First-principles data

* trigonal Tl2PtF6 [P-3m1]: DSH calculated smallest direct gap 5.254 eV